Calculated properties

MoSi2 (space group I4/mmm) (0.2 at.% excess Si) was studied in RPBE + transition-state theory with r²SCAN vibrations (remark: the same calculation in r2SCAN missed its lab check on diffusion in compounds; may not be converged with the cell's size; a lower path may exist), where its Arrhenius activation energy at 300 °C of the net-transport (not tracer) diffusivity of Si (along c) equals 4.28 eV, its log10 of the net-transport (not tracer) diffusivity of Si in cm²/s at 100 °C (along c) equals -56.7, its log10 of the net-transport (not tracer) diffusivity of Si in cm²/s at 300 °C (along c) equals -36.5 and its log10 of the net-transport (not tracer) diffusivity of Si in cm²/s at 400 °C (along c) equals -30.9.